First-principles data

Q: What does RPBE//rev-vdW-DF2 give for the reaction Mo(PhEt)2* → Mo(cyclo[C(CHCH3)CHCHCHCHCH])(PhEt)* + H* on Mo(321) (PhEt: ethylbenzene) (remark: this method puts whole depositions too far uphill; close to its periodic image, so may depend on the cell's size)?
A: The reaction energy (each species adsorbed separately) is -0.10 eV.

Task: estimate the RPBE//rev-vdW-DF2 result for the reaction NHNH* → 2 NH* on Ru(0001) (remark: not checked against measurements).
Answer: reaction energy (each species adsorbed separately) -2.13 eV

Q: What does r²SCAN+rVV10//rev-vdW-DF2 give for the reaction SiI2CH2CHCH2* → SiICH2CHCH2* + I* on Ni/Si-terminated NiSi(111) (remark: not checked against measurements; the surface itself rearranges)?
A: The reaction energy (each species adsorbed separately) is -0.66 eV.

Q: What does ωB97M-V//r²SCAN+rVV10 give for the reaction O-AlMe(OiPr)* → O-AlMe(OH)* + MeCH=CH2 (alkene elimination; following O-H* + AlMe2(OiPr) → O-AlMe(OiPr)* + CH4; the grafted Al is bonded to one O and one OH of the surface) on α-cristobalite SiO$_2$(101) with single silanols (one OH per surface Si) at 4.9 per nm² (1.63 nm² cell) (remark: not checked against measurements)?
A: The reaction energy (to the separated products) is 1.43 eV, the reaction energy (to the separated products, at the best site found) is 0.89 eV, the reaction energy (to the adsorbed products, before desorption) is 0.90 eV and the desorption energy of the gaseous product is 0.52 eV.